Rb2MnVF6 (rubidium manganese vanadium fluoride) in Fm-3m | r2SCAN+U | V–F nearest-neighbor distance: 2.10 angstrom | Mn–F nearest-neighbor distance: 2.12 angstrom | Rb–F nearest-neighbor distance: 2.98 angstrom
ReGa4 intermetallic in Im-3m | DFT-r2SCAN | Re–Ga nearest-neighbor distance: 2.49 angstrom
FeRhCu in P4/nmm | DFT-r2SCAN | nearest-neighbour Cu–Cu distance: 2.44 angstrom | Fe–Rh nearest-neighbor distance: 2.53 angstrom
C4H8CuO6 in P-1 | r2SCAN+rVV10 | H–O nearest-neighbor distance: 0.97 angstrom | H–C nearest-neighbor distance: 1.09 angstrom | C–O nearest-neighbor distance: 1.26 angstrom | Cu–O nearest-neighbor distance: 1.95 angstrom
CaLuCuSeS2 in Cmcm | DFT-r2SCAN | Cu–S nearest-neighbor distance: 2.29 angstrom | Cu–Se nearest-neighbor distance: 2.45 angstrom | Lu–S nearest-neighbor distance: 2.68 angstrom | Ca–S nearest-neighbor distance: 2.93 angstrom
Ca2CrF6 in P21/c | r2SCAN+U | Cr–F nearest-neighbor distance: 1.99 angstrom | Ca–F nearest-neighbor distance: 2.18 angstrom
Np2PH2Se in P-3m1 | DFT-r2SCAN | Np–H nearest-neighbor distance: 2.27 angstrom | Np–P nearest-neighbor distance: 2.86 angstrom | H–Se nearest-neighbor distance: 2.99 angstrom
PdSnSe4 (palladium tin selenide) in P2/m | r2SCAN+rVV10 | Pd–Se nearest-neighbor distance: 2.53 angstrom | Sn–Se nearest-neighbor distance: 2.67 angstrom
Ag4MgPd3O8 (silver magnesium palladium oxide) in C2/m | DFT-r2SCAN | Pd–O nearest-neighbor distance: 2.02 angstrom | Ag–O nearest-neighbor distance: 2.05 angstrom | Mg–O nearest-neighbor distance: 2.09 angstrom
Mg3Ni6Si2 (magnesium nickel silicide) in Im-3m | DFT-r2SCAN | Ni–Si nearest-neighbor distance: 2.28 angstrom | Mg–Ni nearest-neighbor distance: 2.69 angstrom
Sc5Mg3 intermetallic in Cmmm | DFT-r2SCAN | Sc–Mg nearest-neighbor distance: 3.12 angstrom | nearest-neighbour Sc–Sc distance: 3.15 angstrom
RhMoO4 (rhodium molybdenum oxide) in I41md | r2SCAN+U | Mo–O nearest-neighbor distance: 1.94 angstrom | Rh–O nearest-neighbor distance: 1.99 angstrom
Na2Pu2TiSe6 (sodium plutonium titanium selenide) in C2/m | r2SCAN+rVV10 | Ti–Se nearest-neighbor distance: 2.60 angstrom | Pu–Se nearest-neighbor distance: 2.88 angstrom | Na–Se nearest-neighbor distance: 2.95 angstrom
Hf5Co2Ir in I4/mcm | DFT-r2SCAN | nearest-neighbour Co–Co distance: 2.39 angstrom | Hf–Co nearest-neighbor distance: 2.55 angstrom | Hf–Ir nearest-neighbor distance: 2.79 angstrom
Fr3Ca2H7 (francium calcium hydride) in I4/mmm | DFT-r2SCAN | Ca–H nearest-neighbor distance: 2.28 angstrom | Fr–H nearest-neighbor distance: 3.26 angstrom
La2CuAg in P4/mmm | DFT-r2SCAN | La–Cu nearest-neighbor distance: 3.15 angstrom | La–Ag nearest-neighbor distance: 3.31 angstrom
Ti2Mo2Ni intermetallic in I4/mmm | DFT-r2SCAN | Ti–Ni nearest-neighbor distance: 2.63 angstrom | nearest-neighbour Mo–Mo distance: 2.67 angstrom
SrPt2Ga5 intermetallic in Immm | DFT-r2SCAN | Pt–Ga nearest-neighbor distance: 2.40 angstrom | Sr–Pt nearest-neighbor distance: 3.36 angstrom
Ag2AlS3 in Imm2 | DFT-r2SCAN | Al–S nearest-neighbor distance: 2.24 angstrom | Ag–S nearest-neighbor distance: 2.46 angstrom
C7H6Cl2OS in P212121 | r2SCAN+rVV10 | C–H nearest-neighbor distance: 1.08 angstrom | nearest-neighbour C–C distance: 1.39 angstrom | O–S nearest-neighbor distance: 1.49 angstrom | C–Cl nearest-neighbor distance: 1.73 angstrom
Sr2Pd3GaSi4 (strontium palladium gallium silicide) in P-4m2 | DFT-r2SCAN | Pd–Si nearest-neighbor distance: 2.46 angstrom | Ga–Si nearest-neighbor distance: 2.56 angstrom | Sr–Si nearest-neighbor distance: 3.23 angstrom
La3GdHf4O14 (lanthanum gadolinium hafnium oxide) in R-3m | DFT-r2SCAN | Hf–O nearest-neighbor distance: 2.08 angstrom | Gd–O nearest-neighbor distance: 2.24 angstrom | La–O nearest-neighbor distance: 2.35 angstrom
Ca3Fe4Ga4 intermetallic in I-43m | DFT-r2SCAN | nearest-neighbour Fe–Fe distance: 2.41 angstrom | Fe–Ga nearest-neighbor distance: 2.42 angstrom | Ca–Ga nearest-neighbor distance: 3.12 angstrom
CsTlCdF6 (cesium thallium cadmium fluoride) in Imma | DFT-r2SCAN | Tl–F nearest-neighbor distance: 2.14 angstrom | Cd–F nearest-neighbor distance: 2.16 angstrom | Cs–F nearest-neighbor distance: 2.99 angstrom